amorphous InGaZnO4 (cooled at 3 K/ps), In atom (bonded to 6 O; 2.71 Å from the defect) at interstitial H (charge -1; as a hydroxyl; nearest metals Ga at 2.4 Å, Zn at 2.5 Å, Zn at 2.6 Å, In at 2.7 Å and In at 2.8 Å)
functional: LAK on r²SCAN geometries
remark: such values missed their lab check, which had only other elements; a learned potential made the glass; metals trap two of the electrons, and in HSE06 such forms are almost never as stable as charge +1; includes a lasting rearrangement of the glass
nuclear quadrupole interaction constant C_Q(¹¹⁵In): 106 MHz

C54 titanium disilicide (Fddd, no. 70), vacancy-assisted diffusion of substitutional Ge on Si sites, path: the lowest for long-range travel along one line
functional: GGA-PBEsol
remark: not checked against measurements
migration energy ΔE<sub>m</sub>: 0.77 eV

host Ga-O bond close to the interface of an amorphous HfO<sub>2</sub> film on amorphous InGa<sub>3</sub>Zn<sub>2</sub>O<sub>8</sub>, 2.2 Å into the amorphous InGa3Zn2O8 from interface 1, total charge 0, reaction: Ga-O + H2O → Ga-OH + H-O
functional: r2SCAN meta-GGA
remark: one path at one site in one model; may include a change elsewhere in the stack; only H's modes are counted, with one too many at the saddle; not checked against measurements
zero-point energy correction to the forward activation energy, with hydrogen: 0.003 eV
forward-barrier shift from zero-point motion with deuterium: 0.002 eV
ΔZPE of the reverse barrier with hydrogen: -0.008 eV
zero-point contribution to the barrier of the back reaction with deuterium: -0.005 eV
reaction ZPE change, products minus reactants, with ¹H: 0.010 eV
reaction-energy shift from zero-point motion for ²H: 0.007 eV

gas-phase RhCl(CO)<sub>2</sub> + CH<sub>3</sub>OH → RhH(CH<sub>3</sub>O)Cl(CO)<sub>2</sub> oxidative addition transition state, along the singlet reaction coordinate
functional: ωB97X-D3(BJ)
absolute value of the imaginary frequency: 1003 cm^-1
Hirshfeld partial charge summed over the first reactant's atoms: 0.16 e

gas-phase reaction RuF3 → RuF2 + F
functional: a collision-limit estimate on CCSD(T)//PBE0-D3(BJ)
remark: not checked against measurements; spin-orbit coupling is treated only roughly
common logarithm of an upper bound on the high-pressure-limit rate constant in s⁻¹ at 200 °C: -17.5
common logarithm of an upper bound on the high-pressure-limit rate constant in s⁻¹ at 300 °C: -11.7
common logarithm of an upper bound on the high-pressure-limit rate constant in s⁻¹ at 400 °C: -7.7

Pca2₁ ZrO<sub>2</sub> with 6.25% Sc on cation sites, compensated by vacancies on 1.56% of O sites, epitaxially strained to the (001) plane of the polar phase at +3% biaxial strain, in its own lowest-energy orientation, single Zr<sub>30</sub>Sc<sub>2</sub>O<sub>63</sub> SQS
functional: r²SCAN+rVV10
remark: not checked against measurements
shortest axis of the pseudocubic unit cell: 4.970 angstrom
intermediate pseudocubic lattice constant: 5.212 angstrom
longest pseudocubic lattice constant: 5.418 angstrom

the aqueous reaction HCl + InCl2(AsH2)(H2O) → AsH3 + InCl3(H2O), undissociated molecules at 1 mol/L in pure water, no explicit solvent
functional: ωB97M-V/SMD//B3LYP-D4
remark: checked against only a few measurements
ΔG at 25 °C: -31.0 kJ mol⁻¹
electronic energy of reaction: -27.2 kJ mol⁻¹

4H-silicon carbide (P6<sub>3</sub>mc, no. 186), Ti interstitial, 4H polytype, charge +3, spin 1/2, about Cs symmetry, nucleus: C with 4 Si at 1.84 to 1.89 Å, 3.92 Å from the atom with the most spin
functional: HSE06 hybrid DFT
¹³C Fermi contact term a: 10.9 MHz
¹³C anisotropic hyperfine parameter b (A∥ = a + 2b): 1.30 MHz
atomic spin population (Voronoi partitioning): 0.011 electrons
site-projected net spin of s character (PAW sphere): 0.002 electrons
net p-electron spin within the atom's projector augmented-wave sphere: 0.006 electrons